DFT results

Within HSE12s, Co substituting for Sn in stannite Cu2CdSnS4 in I-42m (1 in 4) (remark: doubtful: the moment doesn't fit the electron count, so bands are partly filled on this k-mesh) is found to have a calculated widest gap near the Fermi level of 1.262 eV, a calculated gap between filled and empty levels of 0.000 eV, a net spin moment of the cell of 2.75 μB and a largest spin moment on one atom of 2.540 μB. In the lab, undoped Cu2CdSnS4 (stannite, I-42m) shows a band gap of 1.29 eV (direct).
Within HSEsol, the (100) surface of NiIn3 in P42/mnm (16.9 Å film) is found to have a density of states within about 0.2 eV of the Fermi level of 0.366 states/eV per atom.
Within PBEsol, TaNbSi(110) surface in Fmmm (8.8 Å film) is found to have a density of states within about 0.2 eV of the Fermi level of 0.758 states/eV per atom.
Co2Cu5 in R-3m was studied in r2SCAN, where its formation energy equals 0.03 eV/atom.